- a-Al2O3 on a-In3GaZn2O8, O atom (bonded to 1 W at 1.77 Å and 1 Zn at 2.22 Å with an angle of 101°; bonded to the added W; 6.4 Å into the amorphous In3GaZn2O8 from the other interface) at W on In's site with added H (charge +4; 7.1 Å into the amorphous In3GaZn2O8 from the interface) in a stack: DFT-HSE06 (remark: one small model of the interface; includes a wider rearrangement of the stack) ground-state intrinsic atomic orbital (IAO) charge on the oxygen atom -0.70 e